{"formula": "Ni9Hf2Mg", "sg": "P4/mmm, #123", "xc": "DFT (r2SCAN)", "bulk modulus [GPa]": 180}
{"formula": "barite-type CaSO4", "sg": "Pnma", "xc": "DFT (r2SCAN)", "electron mass (along b) [m_e]": 0.64, "electron mass (along a) [m_e]": 0.81, "electron mass (along c) [m_e]": 1.1}
{"formula": "InZn10Ca", "sg": "Pmmm, #47", "xc": "DFT (r2SCAN)", "states at the Fermi level [per eV per atom]": 0.30}
{"formula": "green phase CuDy2BaO5", "xc": "DFT (r2SCAN)", "remark": "4f levels left out; 4f moments left out", "gap slope with pressure [meV/GPa]": 1.0, "calculated gap slope with log volume [eV]": -0.13, "calculated least direct gap slope with log volume [eV]": -0.06, "log moment slope with log volume": 0.05, "hydrostatic bulk modulus [GPa]": 135}
{"formula": "RuCdBa2O6", "sg": "C2/m, #12", "xc": "DFT (r2SCAN)", "electrons per atom (filled shells, O 2p)": 5.1, "band centre from the Fermi level (filled shells, O 2p) [eV]": -2.59}
{"formula": "cesium dodecachloro-closo-dodecaborate", "sg": "R-3, #148", "xc": "DFT (r2SCAN)", "energy of formation [eV/atom]": -1.09}
{"formula": "C28H24Cu2N6O12", "sg": "P-1, #2", "xc": "r²SCAN+rVV10", "mean Bader basin volume (N) [Å³]": 10.4, "mean Bader basin volume (H) [Å³]": 5.2, "mean Bader basin volume (Cu) [Å³]": 9.9, "mean Bader basin volume (C) [Å³]": 9.3, "mean Bader basin volume (O) [Å³]": 16.1}
{"formula": "KHTeOF4", "sg": "P21", "xc": "DFT (r2SCAN)", "elastic constant (C46) [GPa]": -0.9}